DFT results

ωB97X-D3(BJ) predicts that gaseous IrO(OH)2 (name: dihydroxooxoiridium) has a shortest Ir–O bond length (central atom to ligand) of 1.675 Å, a largest Ir–O separation between centre and ligand of 1.857 Å, a min ∠O-Ir-O of 119 degrees and a θ_max(O–Ir–O) of 121 degrees.